[r²SCAN+rVV10 with HSE06 band edges] monoclinic Ba3In2P4 (#15), P vacancy, 8f site at (0.16, 0.09, 0.57): number of unpaired spins in charge state +3 = 0.00, number of unpaired spins in charge state +2 = 1, number of unpaired spins in charge state +1 = 0.00, number of unpaired spins in charge state 0 = 1, number of unpaired spins in charge state -1 = 0.00
[r²SCAN with HSE06 band edges] monoclinic BeLiN (#14), Si atom occupying a N lattice site: number of unpaired spins in charge state +3 = 0.00, number of unpaired spins in charge state +1 = 0.00, number of unpaired spins in charge state 0 = 1, number of unpaired spins in charge state -1 = 0.00
[r²SCAN with HSE06 band edges] wurtz-stannite CZSiS, Si antisite on the Zn site: number of unpaired spins in charge state +2 = 0.00, number of unpaired spins in charge state +1 = 1, number of unpaired spins in charge state 0 = 0.00, number of unpaired spins in charge state -1 = 1, number of unpaired spins in charge state -2 = 0.00
[r²SCAN with HSE06 band edges] CrVO4-type InPO4 (Cmcm), In vacancy (remark: further charges may be stable): number of unpaired spins in charge state -1 = 2, number of unpaired spins in charge state -2 = 1, number of unpaired spins in charge state -3 = 0.00